Task: estimate the DFT-r2SCAN result for Hf2Ni4ZnGa in P-3m1 (+1.6% uniaxial strain along [1-100], other dimensions held).
Answer: D(E) averaged from about 0.2 eV below to about 0.2 eV above E_F 0.618 states/eV per atom, strain energy per atom 2.612 meV/atom and axial stress under uniaxial loading (tensile positive) 3.938 GPa

Task: estimate the vdW-DF-cx result for Zr3Ni2Cu in P4/mmm.
Answer: D(E) averaged from about 0.2 eV below to about 0.2 eV above E_F 1.224 states/eV per atom

Q: What does r2SCAN-L give for MoPd8 in I4/mmm ((001) in-plane biaxial strain of -1.5%) (remark: doubtful: the average over energy may be far from the value at the Fermi level itself, and can even change the other way)?
A: The D(E) averaged from about 0.2 eV below to about 0.2 eV above E_F is 0.837 states/eV per atom.

Q: What does r2SCAN+D3(BJ) give for Sc2GeAt2 in R-3m (-3% biaxial strain in the (0001) plane)?
A: The D(E) averaged from about 0.2 eV below to about 0.2 eV above E_F is 0.154 states/eV per atom, the strain energy per atom is 18.73 meV/atom and the mean in-plane stress σ_∥ (positive = tensile) is -3.327 GPa.

Q: What does DFT-PBEsol give for Ag3CuRu2 in Amm2 ((001) in-plane biaxial strain of +1.5%)?
A: The D(E) averaged from about 0.2 eV below to about 0.2 eV above E_F is 1.165 states/eV per atom, the largest on-site spin moment is 0.000 Bohr magnetons, the strain energy per atom is 5.470 meV/atom and the mean in-plane stress σ_∥ (positive = tensile) is 4.023 GPa.

Task: estimate the DFT-r2SCAN result for SrAg6As2 in P4/mmm (at 6 GPa).
Answer: D(E) averaged from about 0.2 eV below to about 0.2 eV above E_F 0.320 states/eV per atom

Q: What does vdW-DF-cx give for NbRhAu in I4mm?
A: The D(E) averaged from about 0.2 eV below to about 0.2 eV above E_F is 0.645 states/eV per atom and the average electron speed at the Fermi level is 3.492 10⁵ m/s.

Task: estimate the DFT-r2SCAN result for Sr2W2N5 in C2/m.
Answer: D(E) averaged from about 0.2 eV below to about 0.2 eV above E_F 0.159 states/eV per atom

Task: estimate the DFT-PBEsol result for Ni5Si in Cmmm (+1.6% (001) biaxial strain, out-of-plane dimension fixed).
Answer: D(E) averaged from about 0.2 eV below to about 0.2 eV above E_F 1.190 states/eV per atom, near-E_F spin polarization -26.38 %, largest on-site spin moment 0.184 Bohr magnetons, strain energy per atom 7.394 meV/atom and mean in-plane stress σ_∥ (positive = tensile) 7.437 GPa

Task: estimate the vdW-DF3-opt2 result for Ba2Cu3O5 in Cmmm.
Answer: D(E) averaged from about 0.2 eV below to about 0.2 eV above E_F 0.337 states/eV per atom

Q: What does BEEF-vdW give for TiMoReS6 in Cm?
A: The D(E) averaged from about 0.2 eV below to about 0.2 eV above E_F is 0.195 states/eV per atom.

Q: What does DFT-r2SCAN give for PdAu2 in C2/m (-2.4% strain applied along the [010] axis)?
A: The D(E) averaged from about 0.2 eV below to about 0.2 eV above E_F is 0.331 states/eV per atom and the axial stress under uniaxial loading (tensile positive) is -1.300 GPa.

Task: estimate the TM result for CrCo3 in Pmmm (remark: doubtful).
Answer: D(E) averaged from about 0.2 eV below to about 0.2 eV above E_F 1.248 states/eV per atom, average electron speed at the Fermi level 2.660 10⁵ m/s, near-E_F spin polarization -33.23 % and largest on-site spin moment 1.504 Bohr magnetons

Task: estimate the vdW-DF result for TiW2Mn in P4/nmm (+1.2% biaxial strain in the (001) plane).
Answer: D(E) averaged from about 0.2 eV below to about 0.2 eV above E_F 0.602 states/eV per atom

Task: estimate the DFT-HSE06 result for ZrIrNiSn in R3m.
Answer: D(E) averaged from about 0.2 eV below to about 0.2 eV above E_F 0.558 states/eV per atom and average electron speed at the Fermi level 4.465 10⁵ m/s

Q: What does DFT-r2SCAN give for TaNb4W5 in P4/mmm?
A: The D(E) averaged from about 0.2 eV below to about 0.2 eV above E_F is 0.666 states/eV per atom, the VRH shear modulus G is 70.32 GPa, the Hill-averaged Young's modulus is 192.7 GPa, the elastic tensor component C11 is 373.7 GPa, the elastic tensor component C12 is 179.2 GPa and the elastic tensor component C13 is 184.3 GPa.

Q: What does N12 give for Y3SiN in Pm-3m (cell parameters taken from Y3GeN)?
A: The D(E) averaged from about 0.2 eV below to about 0.2 eV above E_F is 0.553 states/eV per atom.

Q: What does DFT-PBEsol give for PtFeP2 in P21/m (cell parameters taken from RuFeP2)?
A: The D(E) averaged from about 0.2 eV below to about 0.2 eV above E_F is 0.555 states/eV per atom.

Task: estimate the DFT-PBEsol result for Fe2SbO in I41/amd (cell parameters taken from Fe2BiO).
Answer: D(E) averaged from about 0.2 eV below to about 0.2 eV above E_F 0.981 states/eV per atom and largest on-site spin moment 2.417 Bohr magnetons

Q: What does DFT-PBEsol give for φ-AgIn2 (ε = +1.5% along [001], all other strain components zero)?
A: The D(E) averaged from about 0.2 eV below to about 0.2 eV above E_F is 0.387 states/eV per atom.

Q: What does vdW-DF-cx give for MnN2Se2 in P-3m1?
A: The D(E) averaged from about 0.2 eV below to about 0.2 eV above E_F is 0.247 states/eV per atom, the near-E_F spin polarization is -45.27 % and the largest on-site spin moment is 2.976 Bohr magnetons.

Q: What does r2SCAN+rVV10 give for Ti6CoGa2 in P-62m?
A: The D(E) averaged from about 0.2 eV below to about 0.2 eV above E_F is 1.177 states/eV per atom.

Task: estimate the TASK result for IrCoGa2 in P4/mmm.
Answer: D(E) averaged from about 0.2 eV below to about 0.2 eV above E_F 0.267 states/eV per atom, average electron speed at the Fermi level 6.556 10⁵ m/s, near-E_F spin polarization 19.45 % and largest on-site spin moment 0.866 Bohr magnetons

Task: estimate the DFT-PBEsol result for Y2FeC2 in C2/m (+3% biaxial strain in the (001) plane).
Answer: D(E) averaged from about 0.2 eV below to about 0.2 eV above E_F 0.608 states/eV per atom, near-E_F spin polarization 10.54 %, largest on-site spin moment 0.736 Bohr magnetons, strain energy per atom 20.25 meV/atom and mean in-plane stress σ_∥ (positive = tensile) 7.012 GPa

Q: What does LDA (VWN) give for VWZr2C4 in R-3m (cell parameters taken from VWTi2C4)?
A: The D(E) averaged from about 0.2 eV below to about 0.2 eV above E_F is 0.336 states/eV per atom.

Q: What does DFT-PBEsol give for Sr3IrO6 in Fm-3m?
A: The D(E) averaged from about 0.2 eV below to about 0.2 eV above E_F is 0.469 states/eV per atom, the near-E_F spin polarization is 15.89 % and the largest on-site spin moment is 1.137 Bohr magnetons.

Q: What does OFR2 give for NbPt8 in I4/mmm?
A: The D(E) averaged from about 0.2 eV below to about 0.2 eV above E_F is 0.872 states/eV per atom.

Task: estimate the DFT-PBEsol result for Ti4Mo3 in R-3m.
Answer: D(E) averaged from about 0.2 eV below to about 0.2 eV above E_F 1.662 states/eV per atom, VRH shear modulus G 40.46 GPa, Hill-averaged Young's modulus 112.7 GPa, elastic tensor component C11 233.0 GPa, elastic tensor component C12 161.5 GPa and elastic tensor component C13 147.3 GPa

Q: What does DFT-r2SCAN give for α-CW2 in P-3m1?
A: The D(E) averaged from about 0.2 eV below to about 0.2 eV above E_F is 0.448 states/eV per atom, the average electron speed at the Fermi level is 7.173 10⁵ m/s, the VRH shear modulus G is 166.7 GPa, the Hill-averaged Young's modulus is 428.2 GPa, the elastic tensor component C11 is 537.2 GPa and the elastic tensor component C12 is 162.6 GPa.
Experiment gives CW2 (close-packed hexagonal, P63/mmc) a Young's modulus of 421 GPa.

Task: estimate the DFT-HSE06 result for LuNiZn4 in F-43m.
Answer: D(E) averaged from about 0.2 eV below to about 0.2 eV above E_F 0.502 states/eV per atom

Q: What does r2SCAN+D3(BJ) give for TaSn2SSe5 in P3m1 (-0.75% biaxial strain in the (0001) plane)?
A: The D(E) averaged from about 0.2 eV below to about 0.2 eV above E_F is 0.258 states/eV per atom, the strain energy per atom is 1.342 meV/atom and the mean in-plane stress σ_∥ (positive = tensile) is -1.180 GPa.

Task: estimate the DFT (LDA) result for InSbSTe2 in Cm.
Answer: D(E) averaged from about 0.2 eV below to about 0.2 eV above E_F 0.475 states/eV per atom